Calculated properties

When the neutral Na vacancy (VNa) (6-fold site) in monoclinic Na3InP2O8 (C2/m, No. 12) (42-site supercell, all Δμ = 0 relative to the elemental phases) is calculated with PBEsol, the formation enthalpy is 4.7 eV.
We ran SevenNet-l3i5 (machine-learned potential) on the neutral O vacancy (VO) (site 2 of 3) in monoclinic KAl2NbO6 (C2/c, No. 15) (40-site supercell, all Δμ = 0 relative to the elemental phases) and found that its formation enthalpy is 5.2 eV.
When neutral Al on the Sb site (AlSb) (site 2 of 5) in triclinic Ga5AlPSb5 (P1, No. 1) (24-site supercell, all Δμ = 0 relative to the elemental phases) is calculated with LDA (remark: doubtful: it includes the strain energy of another functional's geometry), the formation enthalpy is 1.4 eV.
We ran r2SCAN on a neutral La interstitial in MgLa14Bi (P4/mmm) (32-atom cell, from the pure elements) and found that its formation enthalpy is 0.8 eV.
When the neutral Rh vacancy (VRh) (next to 8 Rh and 4 Ru) in tetragonal RuRh5Pd2 (I4/mmm, No. 139) (32-site supercell, all Δμ = 0 relative to the elemental phases) is calculated with r2SCAN, the formation enthalpy is 2.2 eV.
When neutral Ga on the Pt site (GaPt) (11-fold site) in tetragonal Pt5GaP (P4/mmm, No. 123) (28-site supercell, all Δμ = 0 relative to the elemental phases) is calculated with HSE06 (remark: doubtful: it includes the strain energy of another functional's geometry), the formation enthalpy is 1.0 eV.
When neutral Ir on the Ta site (IrTa) in tetragonal TaWIr6 (P4/mmm, No. 123) (32-site supercell, all Δμ = 0 relative to the elemental phases) is calculated with PET-MAD-S 1.6 (machine-learned potential), the formation enthalpy is 3.4 eV.
We ran r2SCAN on the neutral Ir vacancy (VIr) in tetragonal Ba2Ir2SnSi (P4mm, No. 99) (24-site supercell, all Δμ = 0 relative to the elemental phases) (remark: doubtful: it includes the strain energy of another functional's geometry) and found that its formation enthalpy is 1.2 eV.